DFT results

According to MACE-MPA-0 (machine-learned potential), As_{In}^× in orthorhombic InGa2As3 (Pmm2, orthorhombic) (24-atom cell, from the pure elements) has a formation energy of 1.32 eV. At the DFT-HSE06 level, a neutral In vacancy (next to 1 N) in In3Ga3N4As2 (Cm) (36-atom cell, from the pure elements) (remark: doubtful: it includes the strain energy of another functional's geometry) shows a formation energy of 0.34 eV. According to PET-OMAD-S (machine-learned potential), Ca_{Ga}^× (8-fold site) in tetragonal CaIrGa3 (I4mm, tetragonal) (25-atom cell, from the pure elements) has a formation energy of 0.73 eV. At the OFR2 level, V_{W}^× in tetragonal WFeIr2 (P4/mmm, tetragonal) (32-atom cell, from the pure elements) (remark: doubtful: it includes the strain energy of another functional's geometry) shows a formation energy of 1.96 eV. According to MACE-MPA-0 (machine-learned potential), B_{i}^× in tetragonal Ba7Bi3O2 (I4/mmm, tetragonal) (24-atom cell, from the pure elements) has a formation energy of 1.93 eV. At the DFT-r2SCAN level, V_{Hf}^× in hexagonal Be2Hf (P6/mmm, hexagonal) (36-atom cell, Hf-rich) shows a formation energy of 4.84 eV. At the PET-OMat-S (machine-learned potential) level, V_{As}^× (site 1 of 3) in monoclinic ordered InP0.5As0.5 (Pm, monoclinic) (24-atom cell, from the pure elements) shows a formation energy of 2.14 eV. At the PET-MAD-S 1.6 (machine-learned potential) level, V_{Ta}^× (8-fold site) in tetragonal Ta8W (I4/mmm, tetragonal) (27-atom cell, W-rich) shows a formation energy of 2.64 eV. According to DFT-HSE06, a neutral Mg vacancy in SrMgPdZn (R3m) (32-atom cell, from the pure elements) (remark: doubtful: it includes the strain energy of another functional's geometry) has a formation energy of 1.01 eV. According to AM05, a neutral Ba vacancy in BaMgAl2Si (Imm2) (25-atom cell, from the pure elements) (remark: doubtful: it includes the strain energy of another functional's geometry) has a formation energy of 3.03 eV. At the MS-B86bl level, V_{In}^× (site 2 of 4) in triclinic ordered In0.8Ga0.2P0.4Sb0.6 (P1, triclinic) (30-atom cell, from the pure elements) (remark: doubtful: it includes the strain energy of another functional's geometry) shows a formation energy of 2.96 eV. According to r2SCAN+rVV10, a neutral V-on-Mn antisite in TiV2Mn (Immm) (36-atom cell, from the pure elements) has a formation energy of 0.73 eV. At the DFT-HSE06 level, V_{O}^× (site 12 of 12) in monoclinic CdGa5Al5O16 (Cm, monoclinic) (27-atom cell, from the pure elements) shows a formation energy of 4.89 eV. At the r2SCAN+SOC level, a neutral Ge vacancy in Ba2CuGeSi2 (Fmmm) (24-atom cell, from the pure elements) (remark: doubtful: it includes the strain energy of another functional's geometry) shows a formation energy of 2.29 eV. According to rev-vdW-DF2, a neutral In-on-Sb antisite (4-fold site) in Ca2Pd4InSb3 (P-4m2) (30-atom cell, from the pure elements) (remark: doubtful: it includes the strain energy of another functional's geometry) has a formation energy of -0.16 eV. At the MS1 level, V_{N}^× in rhombohedral Li4ZnN2 (R-3m, rhombohedral) (28-atom cell, from the pure elements) (remark: doubtful: it includes the strain energy of another functional's geometry) shows a formation energy of 2.12 eV. According to DFT-r2SCAN, a neutral In vacancy in KInH (R-3m) (24-atom cell, from the pure elements) has a formation energy of 1.88 eV. According to DFT-r2SCAN, V_{Mo}^× (next to 5 Se and 1 Te) in monoclinic TaMo3Se7Te (Cm, monoclinic) (24-atom cell, from the pure elements) (remark: doubtful: it includes the strain energy of another functional's geometry) has a formation energy of 4.41 eV. At the PET-OMat-S (machine-learned potential) level, a neutral Sn vacancy in CsRbSn2O3 (R-3m) (28-atom cell, from the pure elements) shows a formation energy of 3.46 eV. At the r2SCAN+SOC level, V_{In}^× (site 1 of 2) in orthorhombic In2NAs (Pmc21, orthorhombic) (32-atom cell, from the pure elements) shows a formation energy of 3.79 eV. According to BEEF-vdW, V_{Pd}^× in hexagonal SrPd3CuB (P6/mmm, hexagonal) (36-atom cell, from the pure elements) (remark: doubtful: it includes the strain energy of another functional's geometry) has a formation energy of 1.99 eV. According to DFT-HSE06, Ga_{In}^× (next to 4 Sb) in tetragonal ordered In0.8Ga0.2As0.4Sb0.6 (I-4m2, tetragonal) (30-atom cell, from the pure elements) (remark: doubtful: it includes the strain energy of another functional's geometry) has a formation energy of -0.05 eV. At the DFT (LDA) level, V_{F}^× in elpasolite Cs2NaBiF6 (Fm-3m, cubic) (30-atom cell, from the pure elements) (remark: doubtful: it includes the strain energy of another functional's geometry) shows a formation energy of 5.52 eV. At the PET-OMat-S (machine-learned potential) level, V_{Zn}^× (site 1 of 2) in hexagonal CaZnGe (P-6m2, hexagonal) (36-atom cell, from the pure elements) shows a formation energy of 1.13 eV.